Computed values

Within LAK, TaSi4C4Sn in R3m is found to have an average DOS within approximately ±0.2 eV of the Fermi level of 0.324 states/eV per atom.